diffusion Monte Carlo on cohesion (with LDA's fixed nodes, against r2SCAN+rVV10) run on Ca3Mg2As2Te2 in R-3m finished: correction by diffusion Monte Carlo to the cohesive energy = -0.17 eV per atom